Calculated properties

Compound  Symmetry  Case  Theory  Remark  Result
SiC  P6_3mc  Al_i at the Si-terminated core of the 30° Shockley partial of a basal-plane dislocation, 4H polytype, Burgers vector 1/3⟨1-100⟩, line along ⟨11-20⟩, glide plane (0001), core structure: glide set, with its core atoms paired along the line, one defect per 12.3 Å of line  HSE06 on r²SCAN geometries  not checked against measurements  most stable charge state (at the core, Fermi level at mid-gap) 3 e; most stable charge state (in the bulk, Fermi level at mid-gap) 3 e; transition level above the bulk valence band (+3/+1, at the core) 1.78 eV; transition level above the bulk valence band (+1/0, at the core) 2.09 eV; transition level above the bulk valence band (0/-1, at the core) 2.61 eV; transition level above the bulk valence band (+3/+1, in the bulk) 2.18 eV
GaAs  F-43m  Ga-site Fe at a perfect 60° dislocation with Ga core, Burgers vector 1/2⟨110⟩, line along ⟨110⟩, glide plane (111), core structure: glide set, with a 5/7 ring and a single period, one defect per 16.0 Å of line  HSE06 on r²SCAN geometries  not checked against measurements  most stable charge state (at the core, Fermi level at mid-gap) -1 e; most stable charge state (in the bulk, Fermi level at mid-gap) -1 e; transition level above the bulk valence band (0/-1, in the bulk) 0.36 eV
iron interstitial in amorphous InGaZnO4  -  electron chemical potential at midgap  PBEsol on r²SCAN geometries  not checked against measurements; a learned potential made the glass  most stable charge state 3 e
tin interstitial in amorphous ZrO2  -  electron chemical potential at midgap  DD-PBE0 on r²SCAN geometries  not checked against measurements; a learned potential made the glass  most stable charge state 4 e
Si  Fd-3m  Zr_i at the 90° Shockley partial, Burgers vector 1/6⟨112⟩, line along ⟨110⟩, glide plane (111), core structure: glide set, with the single-period reconstruction, one defect per 15.4 Å of line  HSE06 on r²SCAN geometries  not checked against measurements  most stable charge state (at the core, Fermi level at mid-gap) 1 e; most stable charge state (in the bulk, Fermi level at mid-gap) 1 e; transition level above the bulk valence band (+2/+1, at the core) 0.36 eV; transition level above the bulk valence band (+1/0, at the core) 0.58 eV; transition level above the bulk valence band (+3/+2, in the bulk) 0.01 eV; transition level above the bulk valence band (+2/+1, in the bulk) 0.16 eV
germanium interstitial in amorphous La2O3  -  electron chemical potential at midgap  DD-PBE0 on r²SCAN geometries  not checked against measurements; a learned potential made the glass; this method may prefer other sites  most stable charge state 2 e
iridium interstitial in amorphous Ta2O5  -  electron chemical potential at midgap  PBEsol on r²SCAN geometries  not checked against measurements; a learned potential made the glass  most stable charge state 3 e
an extra Pb atom in hydrogenated amorphous silicon nitride (SiN:H) with 20% H  -  Fermi level at mid-gap  DD-PBE0 on r²SCAN geometries  not checked against measurements; the glass is a bond-switching model; no lower charge was tried; the guest binds to a flaw of the glass in some cells  most stable charge state 0.00 e
an extra Mg atom in amorphous Ga2O3  -  Fermi level at mid-gap  HSE06 on r²SCAN geometries  not checked against measurements; a learned potential made the glass  most stable charge state 2 e
Ge  Fd-3m  interstitial C at the full screw dislocation core, Burgers vector 1/2⟨110⟩, line along ⟨110⟩, core structure: glide set, reconstructed with a double period, one defect per 16.1 Å of line  HSE06 on r²SCAN geometries  not checked against measurements; an electronic state is unsure  most stable charge state (at the core, Fermi level 48% of the way up the gap) 0.00 e; most stable charge state (in the bulk, Fermi level 48% of the way up the gap) 0.00 e; transition level above the bulk valence band (+1/0, in the bulk) 0.32 eV; transition level above the bulk valence band (0/-1, in the bulk) 0.70 eV
an extra Zn atom in amorphous WO3  -  Fermi level at mid-gap  PBEsol on r²SCAN geometries  not checked against measurements; a learned potential made the glass  most stable charge state 2 e
an extra W atom in porous organosilicate glass (SiCOH) with two methyl groups to three Si  -  Fermi level at mid-gap  r²SCAN+rVV10 on r²SCAN geometries  not checked against measurements; the glass is a bond-switching model; a higher charge may be more stable; no lower charge was tried  most stable charge state 0.00 e
germanium interstitial in amorphous ZrO2  -  electron chemical potential at midgap  r²SCAN  not checked against measurements; a learned potential made the glass  most stable charge state 4 e
GaSb  F-43m  C on Sb's site at the Ga core of the 90° Shockley partial, Burgers vector 1/6⟨112⟩, line along ⟨110⟩, glide plane (111), core structure: glide set, with the double-period reconstruction, one defect per 17.3 Å of line  HSE06 on r²SCAN geometries  not checked against measurements; an electronic state is unsure  most stable charge state (at the core, Fermi level at mid-gap) -1 e; most stable charge state (in the bulk, Fermi level at mid-gap) -1 e
GaN  P6_3mc  Co replacing Ga at an edge-type threading dislocation with an a-type Burgers vector, Burgers vector 1/3⟨11-20⟩, line along [0001], glide plane (1-100), core structure: 5/7 ring, one defect per 10.4 Å of line  HSE06 on r²SCAN geometries  not checked against measurements  most stable charge state (at the core, Fermi level 51% of the way up the gap) 1 e; most stable charge state (in the bulk, Fermi level 51% of the way up the gap) -1 e; transition level above the bulk valence band (+1/0, at the core) 1.79 eV; transition level above the bulk valence band (0/-1, at the core) 2.65 eV; transition level above the bulk valence band (+1/0, in the bulk) 0.08 eV; transition level above the bulk valence band (0/-1, in the bulk) 1.48 eV
iridium interstitial in amorphous Zn2SiO4  -  electron chemical potential at midgap  r²SCAN  not checked against measurements; a learned potential made the glass  most stable charge state 1 e